First-principles data

r²SCAN with HSE06 band edges gives a nickel substitutional on indium (NiIn) in bixbyite In2O3 (space group #206) (site 8a, first coordination shell 6 × O, average site–O distance 2.18 Å) (remark: this method missed its lab check on levels) a 0–0 transition energy for hole capture starting from charge state 0 of 1.70 eV, an E_rel (h⁺ capture at q = 0) of 0.72 eV, a mean energy of the phonons coupled to hole capture by a centre of charge 0 of 50 meV, a HR factor S, lower limit (h⁺ capture, charge state 0) of 14.3, a classical nonradiative hole-trapping barrier (defect charge 0 before capture) of 0.34 eV and an emission linewidth at 300 K for hole capture by the 0 charge state of 0.52 eV.